Calculated properties

compound	case	functional	remark	longitudinal surface stress along the 5.08 Å edge of the surface cell (negative if compressive) [N/m]	in-plane surface stress normal to the 5.08 Å lattice vector (positive = tensile) [N/m]	absolute shear surface stress along the 5.08 Å lattice vector [N/m]
a free-standing (110) film of 6 cation layers cut from tetragonal (P42/nmc) ZrO2	indexed on a 3.6 × 3.6 × 5.2 Å cell, with 2 NH3 taken up on each face per 26 Å² cell	r²SCAN+rVV10	not checked against measurements; it may have no barrier to the lower form; only metastable	-1.79	-2.28	0.01